Calculated properties

Q: What does ωB97M-V//ωB97X-D3(BJ) give for the gas-phase dissociative ionization e⁻ + AlH3(OMe2) → AlH2(OMe2) + H⁺ + 2 e⁻ (remark: not checked against measurements)?
A: The thermochemical onset at 0 K is 17.28 eV.

Task: estimate the DFT (PBEsol) result for the band of the antisymmetric Si-O stretch of O bonded to two Si (one mode per cell) at the reacting site after the step O-H* + SiMe3Cl → O-SiMe3* + HCl on amorphous SiO2 surface carrying 4.1 × 10¹⁴ OH/cm² (1.5 nm² cell) (remark: not checked against measurements; one small patch, and a learned potential made the glass; the product may have lower forms).
Answer: I_IR per cell (E ⊥ surface) 280 km/mol

Task: estimate the RPBE//rev-vdW-DF2 result for C2H4 on the Al-terminated (001) surface of θ-phase CuAl2 (remark: the same calculation in rev-vdW-DF2 missed its lab check on binding energies).
Answer: ΔG_ads (harmonic approximation, 200 °C, 10 Pa) 0.53 eV, ΔG_ads (harmonic approximation, 300 °C, 10 Pa) 0.78 eV and ΔG_ads (harmonic approximation, 400 °C, 10 Pa) 1.03 eV

Q: What does HSE06//r2SCAN+rVV10 give for initially bare anatase TiO2(101), after adsorbing 0.9 HF per nm² (1.16 nm² cell)?
A: The valence band maximum of the slab relative to vacuum is -8.59 eV and the LUMO energy of the slab with respect to the vacuum level is -4.70 eV.

Q: What does r2SCAN meta-GGA give for Al occupying a Ni site at the coincidence-site-lattice Σ7 (321)[-111] symmetric tilt boundary in CsCl-type NiAl (substituting for Ni 1.2 Å from the boundary plane, one antisite atom per 0.92 nm²) (remark: not checked against measurements)?
A: The solute segregation energy, referenced to a substitutional site in bulk NiAl (negative values favour segregation) is -0.47 eV.

Task: estimate the DD-r2SCAN result for an Ir_Si center in 4H-carborundum (on the hexagonal site of Si, net spin 0 μB at charge +1 and 1 μB at charge 0).
Answer: (+/0) defect level above the top of the valence band 1.90 eV and (+/0) defect level below the bottom of the conduction band 1.60 eV

Task: estimate the PBE0-D3(BJ)//ωB97X-D3(BJ) result for the dipolar dissociation (DD) channel e⁻ + TiHCl3 → H⁻ + [TiCl3]⁺ + e⁻ (gas phase) (remark: not checked against measurements).
Answer: thermochemical onset at 0 K 10.38 eV

Task: estimate the LAK on r2SCAN geometries result for a Ga atom (neighbours O at 1.80, 1.82, 1.83 and 1.94 Å; nearest metal Ga at 3.13 Å; 2.49 Å from the defect) at interstitial H (charge +1; as a hydroxyl; nearest metals Ga at 2.5 Å, Zn at 2.5 Å, In at 3.0 Å, Ga at 3.4 Å and In at 3.4 Å) in amorphous multicomponent oxide with In, Ga and Zn cations in a mole ratio of 1:4:1 (remark: such values missed their lab check; a learned potential made the glass).
Answer: C_Q(⁷¹Ga) 18.0 MHz and η (EFG) 0.44

Q: What does HSE06 on r2SCAN geometries give for an O atom (bonded to 1 Ga and 2 Zn at 1.83 to 2.10 Å) in amorphous InGaZnO4 of low density (5.53 g/cm³) (defect-free, quenched sample 8) (remark: such values missed their lab check; a learned potential made the glass; the sign means little, as η is near 1)?
A: The electric quadrupole coupling constant C_Q of the O-17 nucleus is 5.27 MHz.

Q: What does PBE0-D3(BJ)//ωB97X-D3(BJ) give for the gas-phase dissociative ionization e⁻ + ZrMeCl → ZrCl⁺ + CH3 + 2 e⁻ (remark: not checked against measurements; a ground state's spin is unsure)?
A: The thermochemical onset at 0 K is 9.66 eV.

Q: What does LAK on r2SCAN geometries give for an O atom (bonded to 4 Zn at 1.92 to 2.01 Å) in amorphous multicomponent oxide with In, Ga and Zn cations in a mole ratio of 1:1:4 (defect-free, quenched sample 2) (remark: such values missed their lab check; a learned potential made the glass)?
A: The electric quadrupole coupling constant C_Q of the O-17 nucleus is 2.85 MHz.

Task: estimate the DFT (PBEsol) result for Mo adatom at a close-packed Rh(100) step.
Answer: energy at the lower step edge relative to the terrace -0.397 eV

Task: estimate the r2SCAN+rVV10 on r2SCAN geometries result for an interstitial metal atom, Na, in organosilicate low-k dielectric (SiCOH) with [CH3]/[Si] = 2/3 (mean over cells' lowest sites) (remark: not checked against measurements; the glass is a bond-switching model; charge or spin leaves the guest in some cells).
Answer: (+/0) defect level above the top of the valence band 5.40 eV

Task: estimate the r2SCAN-D4//ωB97X-D3(BJ) result for the gas-phase dissociative ionization e⁻ + HSCH2CH2SH → HSCHCH2SH + H⁺ + 2 e⁻ (parent molecule: 1,2-ethanedithiol) (remark: not checked against measurements).
Answer: thermochemical onset at 0 K 17.29 eV

Task: estimate the DFT (PBEsol) result for randomly located platinum vacancy defects (V_Pt) in AlPt (P213) (6.2 per 100 lattice sites, or 12% of the Pt sites).
Answer: shortest Pt–Pt distance 2.91 Å, smallest separation between any platinum atom and its nearest aluminum neighbour 2.47 Å and shortest Al–Al distance 2.75 Å

Task: estimate the r2SCAN-D4/SMD//B3LYP-D4 result for the aqueous cleavage of the Zn-O bond of Zn(OH)(H2O)2-OZn(OH)(H2O)2 (a cluster model of an oxide of In, Ga, Zn or Sn, such as IGZO or ITO) by F⁻ (3 further explicit waters, etchant at 1 mol/L, a path on which the metal first binds the new group) (remark: this method missed its lab check; the change with temperature is unreliable; the metal has fewer neighbors than in many solids, so may react far more easily than its film; the metal may hold too few waters; ωB97M-V's barriers on metals are below measured ones; forms with a further bridge, which can be much lower, were left out).
Answer: log10 of the pseudo-first-order Eyring rate constant per bond in s⁻¹ at 80 °C and 1 mol/L etchant 8.6

Q: What does LAK on r2SCAN geometries give for an In atom (bonded to 5 O; to 6 O without the defect; 3.02 Å from the defect) at interstitial H (charge -1; as H on metal; nearest metals Zn at 1.8 Å, In at 1.8 Å, In at 2.8 Å, Ga at 2.9 Å and In at 3.0 Å) in amorphous In-Ga-Zn oxide (In:Ga:Zn = 4:1:1) (remark: such values missed their lab check, which had only other elements; a learned potential made the glass; usually not the lowest form at this charge)?
A: The ¹¹⁵In NMR quadrupolar coupling parameter C_Q is 230 MHz.

Q: What does PBE0-D3(BJ) on r2SCAN+rVV10 geometries give for the reaction Si-O + NH3 → Si-NH2 + H-O of one molecule with one Si-O bond in OH-containing amorphous SiO2 (OH/Si molar ratio 1/6, cell composition Si36O75H6) (at one 1.62 Å bond picked for a low product, with the attacked Si bonded to 4 O, and the leaving O to 2 Si at an angle of 152° to the bond) (remark: the glass is a bond-switching model)?
A: The calculated Γ-point band gap of the cell before the molecule is introduced is 8.32 eV, the calculated E_g (supercell, Γ, pre-reaction complex) is 7.52 eV, the calculated gamma-point energy gap of the simulation cell at the TS geometry is 7.07 eV and the calculated band gap E_g of the simulation cell (Γ point, product) is 7.79 eV.

Q: What does r2SCAN meta-GGA give for an O atom (bonded to 2 In and 1 Ga; 3.36 Å from the defect) at interstitial H (charge -1; as a hydroxyl; nearest metals Ga at 2.5 Å, In at 2.5 Å, Ga at 2.5 Å, Ga at 2.8 Å and In at 2.9 Å) in a-In-Ga-O (cation ratio In:Ga = 1:5) (remark: not checked against measurements; a learned potential made the glass; metals trap two of the electrons, and in HSE06 such forms are almost never as stable as charge +1; without the cell's charged background, about 0.2 eV higher per unit of positive charge; with the core hole its sign may differ)?
A: The initial-state O 1s core-level binding energy shift relative to the O average in the defect-free film is -0.62 eV and the initial-state contribution to the O 1s binding energy shift, referenced to the same atom with no defect present is 0.02 eV.

Task: estimate the r2SCAN meta-GGA result for an In atom (bonded to 6 O; 3.80 Å from the defect) at an O vacancy (charge +2; the missing O was bonded to 1 In, 2 Ga and 1 Zn; nearest metals Ga at 2.4 Å, Zn at 2.5 Å, In at 2.5 Å, Ga at 2.8 Å and Ga at 3.6 Å) in amorphous multicomponent oxide with In, Ga and Zn cations in a mole ratio of 1:2:1 (remark: such values missed their lab check, which had only other elements; a learned potential made the glass).
Answer: ¹¹⁵In NMR quadrupolar coupling parameter C_Q -86 MHz and η (EFG) 0.27

Q: What does harmonic transition-state theory on r2SCAN+rVV10//rev-vdW-DF2 give for CH3N(CH)CCH* → CH3NCCH* + CH* on Al/Co-terminated CoAl(110) (remark: the same calculation in rev-vdW-DF2 missed its lab check on barriers; the slab's lower magnetic state isn't used)?
A: The decadic logarithm of the forward rate coefficient in s⁻¹ at 200 °C is 7.2, the decadic logarithm of the forward rate coefficient in s⁻¹ at 300 °C is 8.2, the decadic logarithm of the forward rate coefficient in s⁻¹ at 400 °C is 9.0 and the lg(k_rev/s⁻¹) at 300 °C, site-normalised, unit coverages is 6.1.

Q: What does harmonic transition-state theory on rev-vdW-DF2 give for the reaction SiH3SiH2SiH2* → SiH3SiH2* + SiH2* on Si/Ti-terminated C54-TiSi2(131) (axes a < b < c) (remark: this method missed its lab check on barriers; a bond is so stretched that an adsorbate may be little more than its pieces; the barrier may be too low, as DFT didn't follow the whole path)?
A: The decadic logarithm of the forward rate coefficient in s⁻¹ at 200 °C is 5.2, the decadic logarithm of the forward rate coefficient in s⁻¹ at 300 °C is 6.6 and the decadic logarithm of the forward rate coefficient in s⁻¹ at 400 °C is 7.6.

Task: estimate the HSE06 ΔSCF on r2SCAN+rVV10 geometries result for a Si atom (bonded to 2 H and 2 I, and to O of the surface) of intact adsorbed SiH2I2 on hydroxylated α-Al2O3(0001) surface with 15.3 bridging OH groups per nm² (coverage 0.73 per nm²) (remark: its lab check passed, but had no case like this).
Answer: binding energy E_b of the silicon 2p3/2 level with respect to the vacuum level of the surface without adsorbates (calibrated to one measured line) 106.00 eV

Task: estimate the B2GP-PLYP-D3(BJ)//ωB97X-D3(BJ) result for the gas-phase dissociative ionization e⁻ + InCl(NEtMe) → In(NEtMe) + Cl⁺ + 2 e⁻ (remark: not checked against measurements).
Answer: thermochemical onset at 0 K 15.24 eV